Simulation summary

Task: estimate the PBEsol + Landauer transport result for F at the asymmetric 52.2° grain boundary (3 -4 0)/(2 -11 10) (Σ75) in fcc Cu (lowest-energy solute arrangement identified, 2.09 per nm²) (remark: the same calculation in r2SCAN missed its lab check on pure metals' clean boundaries).
Answer: Sharvin-corrected specific resistance 0.329 fΩ m², electron reflection coefficient R (mean) 27.8 % and Landauer conductance per unit area 0.8442 ×10¹⁵ S/m²

Task: estimate the LAK + Landauer transport result for the fcc Rh(111) / 7 atomic planes of Ta-terminated rock-salt TaN(111) / fcc Cu(111) junction (layers given from bottom to top, coincidence supercell of 12:9:13 surface cells, strain ≤ 1.2%, close-packed directions rotated by 30° then 14° from one crystal to the next) (remark: the same calculation in r2SCAN missed its lab check on sharp joins of pure metals; an idealized interface; a layer is distorted or partly rebuilt; a lower structure may exist).
Answer: Sharvin-corrected specific resistance 2.55 fΩ m², average reflection probability R for electrons incident from the lower Rh side 86.3 %, mean reflection coefficient for electrons arriving from the top Cu layer 72.2 % and Landauer conductance per unit area 0.3103 ×10¹⁵ S/m²

Task: estimate the PBEsol + Landauer transport result for the Σ17 (410)[001] symmetric tilt grain boundary in CsCl-type NiAl (remark: the same calculation in r2SCAN missed its lab check on pure metals' clean boundaries).
Answer: Sharvin-corrected specific resistance 0.587 fΩ m², electron reflection coefficient R (mean) 37.0 % and Landauer conductance per unit area 0.6296 ×10¹⁵ S/m²

Q: What does PBEsol + Landauer transport give for the asymmetric 50.1° grain boundary (2 -3 0)/(-2 8 -7) (Σ39) in L12 Ni3Si (remark: the same calculation in r2SCAN missed its lab check on pure metals' clean boundaries)?
A: The Sharvin-corrected specific resistance is 9.07 fΩ m², the mean reflection coefficient for electrons arriving from the (2 -3 0) grain is 72.2 %, the mean reflection coefficient for electrons arriving from the (-2 8 -7) grain is 72.5 % and the Landauer conductance per unit area is 0.07977 ×10¹⁵ S/m².

Task: estimate the r2SCAN + Landauer transport result for the Mo/TiN/Mo sandwich with bcc (110) leads and ~10 Å of melt-quenched TiN (lowest-energy of 3 small samples, layers listed bottom to top, close-packed rows parallel) (remark: this method missed its lab check on sharp joins of pure metals; a learned potential made the glass; the film has reacted with the leads).
Answer: Sharvin-corrected specific resistance 4.10 fΩ m², electron reflection coefficient R (mean) 82.6 % and Landauer conductance per unit area 0.2016 ×10¹⁵ S/m²

Task: estimate the LAK + Landauer transport result for the Σ9 (111)/(-1-15)[1-10] asymmetric tilt grain boundary in CsCl-type IrAl (remark: the same calculation in r2SCAN missed its lab check on pure metals' clean boundaries; may not be converged).
Answer: Sharvin-corrected specific resistance 14.0 fΩ m², mean reflection coefficient for electrons arriving from the (111) grain 79.8 %, mean reflection coefficient for electrons arriving from the (-1-15) grain 80.0 % and Landauer conductance per unit area 0.05710 ×10¹⁵ S/m²

Q: What does LAK + Landauer transport give for the (22-41)[1-100] symmetric tilt GB in hcp Zr (remark: the same calculation in r2SCAN missed its lab check; may depend on the cell's size)?
A: The Sharvin-corrected specific resistance is 2.48 fΩ m², the electron reflection coefficient R (mean) is 54.3 % and the Landauer conductance per unit area is 0.2188 ×10¹⁵ S/m².

Q: What does PBEsol + Landauer transport give for the fcc Cu(001) / Al-terminated CsCl-type RuAl(001) junction (listed bottom to top, common cell with 13:10 surface unit cells, peak strain 1.7%, successive crystals' close-packed directions rotated 15°) (remark: the same calculation in r2SCAN missed its lab check on sharp joins of pure metals; an idealized interface)?
A: The Sharvin-corrected specific resistance is 1.06 fΩ m², the average reflection probability R for electrons incident from the lower Cu side is 52.5 %, the mean electron reflection probability for incidence from the upper RuAl is 58.0 % and the Landauer conductance per unit area is 0.5214 ×10¹⁵ S/m².